Computed values

Formula  Space group  Functional  Reflectance (450 nm) [%]  Reflectance (550 nm) [%]  Reflectance (633 nm) [%]  Reflectance (650 nm) [%]
Ca₇Al₃N₂  Cmmm  DFT (r2SCAN)  40  37  33  34
La₃Au₃Zn₈  C2/m  DFT (r2SCAN)  60  63  62  62
La2Pt2Au3  C2/m  DFT (r2SCAN)  46  44  46  47
Ca₃Tl₂Pb  Cmmm  DFT (r2SCAN)  44  65  77  78